Simulation summary

ScInNb2S4Se4, sheet, +1% biaxial strain in its plane by GGA-PBE → electronic density of states near the Fermi level (within about 0.2 eV) 0.165 states/eV per atom, E_strained − E_unstrained 0.917 meV/atom, average in-plane stress σ2D (+ tensile, − compressive) 0.495 N/m
TiNb in Cmmm, no. 65 by LDA → electronic density of states near the Fermi level (within about 0.2 eV) 1.645 states/eV per atom, average Fermi velocity 3.823 10⁵ m/s
WGa3 in I4/mmm, no. 139 by PET-MAD-S 1.6 (machine-learned potential) (remark: without LO-TO splitting) → top zone-centre optical mode 213 cm-1
VMoS4 in P21/c, at 5 GPa by GGA-PBE → mean atomic volume 16.5 Å³ per atom